Simulation summary

C5H11NO5 (space group Cc) / r2SCAN+rVV10 / CBM effective mass: 7.60 m_e
SrGa2P2 (space group P63/mmc) / r²SCAN / CBM effective mass: 0.34 m_e
AcTh2GeN5 (space group I4/mcm) / r²SCAN / CBM effective mass: 0.92 m_e
C$_2$H$_6$NI$_2$ (space group P$\bar{1}$, No. 2) / r2SCAN+rVV10 / CBM effective mass: 2.10 m_e
monoclinic dysprosium sesquioxide / r²SCAN / CBM effective mass: 1.10 m_e
Tl2OsCl6 (space group C2/m) / r2SCAN+rVV10 / CBM effective mass: 3.80 m_e
Ca$_2$ZnSb$_2$ (space group Pnma, No. 62) / r2SCAN+rVV10 / CBM effective mass: 0.34 m_e
RbNa2GeF8 (space group P2/m) / r²SCAN / CBM effective mass: 16.00 m_e
C$_{34}$H$_{28}$O$_2$ (space group P$\bar{1}$, No. 2) / r2SCAN+rVV10 / CBM effective mass: 7.50 m_e
Sr$_2$Sb (space group P4/nmm, No. 129) / r2SCAN+rVV10 / CBM effective mass: 0.65 m_e
Li3Al2CrO6 (space group C2/m) / r2SCAN+U / CBM effective mass: 16.00 m_e
BaSr$_3$Bi$_4$O$_{12}$ (space group P1, No. 1) / r²SCAN / CBM effective mass: 0.40 m_e
Cs$_3$As$_2$Br$_6$Cl$_3$ (space group P$\bar{3}$m1, No. 164) / r2SCAN+rVV10 / CBM effective mass: 0.39 m_e
CoFeV$_4$O$_{12}$ (space group P1, No. 1) / r2SCAN+U / CBM effective mass: 6.60 m_e
YCrPoO$_6$ (space group P$\bar{3}$1c, No. 163) / r²SCAN / CBM effective mass: 7.00 m_e
Cd$_2$AsCl$_2$ (space group P2$_1$/c, No. 14) / r2SCAN+rVV10 / CBM effective mass: 0.47 m_e